Calculated properties

Within rev-vdW-DF2//r2SCAN+rVV10, the reaction C3H8(g) → CH(CH3)2* + H* (dissociative adsorption; CH(CH3)2 goes to the Al atom and H to the N atom) at two bonded surface atoms (bare Al and bare N) on AlN(10-10) clean surface (1.23 nm² surface cell) (remark: r2SCAN+rVV10 missed its lab check on barriers) is found to have a ΔE‡ (from the adsorbed state) of 0.84 eV, a transition state energy with respect to the isolated reactants of 0.34 eV, an activation energy for the back reaction of 1.78 eV and an overall kinetic barrier (largest cumulative energy climb between any state and a later one) of 0.84 eV.
The band of the Ga-O stretch of OH bonded to Ga (the lower in wavenumber of 2 such; one mode per cell) at the reacting site before the step O-H* + O-AlCl2* → (O)2AlCl* + HCl (earlier: AlCl3 monomer binds at O-H and loses Cl as HCl) on amorphous InGaZnO4 with 6.9 OH per nm² (1.2 nm² cell) was studied in r2SCAN+rVV10 (remark: such values missed their lab check in r2SCAN+rVV10; one small patch, and a learned potential made the glass; other bonds also changed, which the equation doesn't show), where its harmonic frequency equals 628 cm-1.
tetragonal (P42/nmc) Hf0.25Zr0.75O2 with Sc on 12.5% of the cation sites and compensating vacancies on 3.12% of the O sites (stress-free, one quasi-random Zr21Hf7Sc4O62 cell) was studied in r2SCAN+rVV10, where its CN_eff(Sc) equals 6.5, its average bond distance of Sc to its bonded neighbors equals 2.156 Å, its CN_eff(Zr) equals 7.0, its average bond distance of Zr to its bonded neighbors equals 2.163 Å, its CN_eff(Hf) equals 6.8 and its average bond distance of Hf to its bonded neighbors equals 2.142 Å.
Within HSE06 hybrid DFT, substitutional Ta on an Hf site near the amorphous HfO2/amorphous SiO2 interface (7-coordinated site (all O) in amorphous HfO2, 0.1 Å away from interface 2) (remark: one site in one model; a metastable level; the glass itself may hold the carrier; includes a wider rearrangement of the stack; not converged with the cell's size; this method missed its lab check) is found to have an unrelaxed trap level (-2 → -3, initial-state geometry) above the valence band top of amorphous HfO2 of 5.61 eV, an E_rel (q: -2 → -3, after the vertical transition) of 0.99 eV, an unrelaxed trap level (-3 → -2, initial-state geometry) above the valence band top of amorphous HfO2 of 3.58 eV, an E_rel (q: -3 → -2, after the vertical transition) of 1.04 eV and a total mass-weighted displacement, -2/-3 of 2.6 amu^½ Å.